Task: estimate the GGA-PBEsol result for Mg3CdSSeTe2 (space group Cm, monoclinic).
Answer: lowest zone-center optical phonon frequency (negative if imaginary) 52.31 cm⁻¹, mean clamped-ion dielectric constant 5.724 and mean long-wavelength refractive index 2.393

Task: estimate the HSE06+D3(BJ) result for C2F6O3 (space group P-1, triclinic).
Answer: lowest zone-center optical phonon frequency (negative if imaginary) 23.36 cm⁻¹

Task: estimate the r²SCAN result for Ga2AlBSb4 (space group P-42m, tetragonal).
Answer: lowest zone-center optical phonon frequency (negative if imaginary) 62.27 cm⁻¹

Q: What does r2SCAN+rVV10 give for CaSnI4 (space group C2/m)?
A: The lowest zone-center optical phonon frequency (negative if imaginary) is 33.90 cm⁻¹.

Q: What does r²SCAN give for PbSiGe2 (space group C2/m) (+3% uniaxial strain along [010])?
A: The lowest zone-center optical phonon frequency (negative if imaginary) is 35.12 cm⁻¹.

Task: estimate the PET-OMAD-S (machine-learned potential) result for HgCdSSe (space group Pmm2, orthorhombic).
Answer: lowest zone-center optical phonon frequency (negative if imaginary) 26.38 cm⁻¹

Task: estimate the vdW-DF2 result for MgZrNi2 (space group Fm-3m, cubic).
Answer: lowest zone-center optical phonon frequency (negative if imaginary) 116.0 cm⁻¹

Task: estimate the r²SCAN result for SrGa4S7 (space group C2/c).
Answer: lowest zone-center optical phonon frequency (negative if imaginary) 40.14 cm⁻¹, mean clamped-ion dielectric constant 4.880 and mean long-wavelength refractive index 2.209

Q: What does HSE give for K2MgZrS4 (space group P2/m, monoclinic)?
A: The lowest zone-center optical phonon frequency (negative if imaginary) is 78.22 cm⁻¹.

Q: What does r2SCAN+rVV10 give for ScGe2InSe5 (space group P3m1, trigonal)?
A: The lowest zone-center optical phonon frequency (negative if imaginary) is 26.11 cm⁻¹.

Task: estimate the r²SCAN result for SrCaNI (space group R-3m, rhombohedral).
Answer: lowest zone-center optical phonon frequency (negative if imaginary) 49.27 cm⁻¹

Task: estimate the HISS result for Nb5Pb3 (space group Cmmm, orthorhombic).
Answer: lowest zone-center optical phonon frequency (negative if imaginary) 81.38 cm⁻¹

Q: What does BEEF-vdW give for RbScO2 (space group P63/mmc, hexagonal) (at 6 GPa)?
A: The lowest zone-center optical phonon frequency (negative if imaginary) is 74.41 cm⁻¹.

Q: What does r²SCAN give for Al5N2PAs2 (space group Cm)?
A: The lowest zone-center optical phonon frequency (negative if imaginary) is 91.55 cm⁻¹.

Task: estimate the MEAM (force field) result for Mn (space group R-3m) (at 15 GPa).
Answer: lowest zone-center optical phonon frequency (negative if imaginary) 82.87 cm⁻¹

Q: What does SevenNet-0 (machine-learned potential) give for TiMoRuPt (space group Ama2, orthorhombic)?
A: The lowest zone-center optical phonon frequency (negative if imaginary) is 68.44 cm⁻¹.

Q: What does r²SCAN give for RbMgCuSe2 (space group P2/c) (on the lattice of KMgCuSe2)?
A: The lowest zone-center optical phonon frequency (negative if imaginary) is -41.54 cm⁻¹, the mean clamped-ion dielectric constant is 4.459 and the mean long-wavelength refractive index is 2.112.

Task: estimate the vdW-DF result for IrPd (space group P4/mmm, tetragonal).
Answer: lowest zone-center optical phonon frequency (negative if imaginary) 133.4 cm⁻¹

Q: What does GGA-PBEsol give for Co2PtNi (space group I4/mmm, tetragonal) (-1% biaxial strain in the (100) plane)?
A: The lowest zone-center optical phonon frequency (negative if imaginary) is 167.1 cm⁻¹.

Task: estimate the r²SCAN result for tI16-B2CO (at 5 GPa).
Answer: lowest zone-center optical phonon frequency (negative if imaginary) 373.1 cm⁻¹, mean clamped-ion dielectric constant 4.819, mean long-wavelength refractive index 2.195 and double refraction (ne − no) 0.011

Q: What does GGA-PBEsol give for thortveitite-type Sc2Ge2O7 (space group C2/m, monoclinic) (-0.75% biaxial strain in the (100) plane)?
A: The lowest zone-center optical phonon frequency (negative if imaginary) is -55.28 cm⁻¹.

Task: estimate the r²SCAN result for ZrCu2Cd (space group Fm-3m) (on the lattice of ZrCu2Ga).
Answer: lowest zone-center optical phonon frequency (negative if imaginary) 158.3 cm⁻¹

Q: What does PET-MAD-S 1.6 (machine-learned potential) give for AgCuTl2S4 (space group I-42m, tetragonal) (+2.4% biaxial strain in the (001) plane)?
A: The lowest zone-center optical phonon frequency (negative if imaginary) is 47.85 cm⁻¹.

Task: estimate the SevenNet-l3i5 (machine-learned potential) result for La2InGa3Al4 (space group Amm2, orthorhombic) (+1.6% uniaxial strain along [001], other dimensions held).
Answer: lowest zone-center optical phonon frequency (negative if imaginary) 39.73 cm⁻¹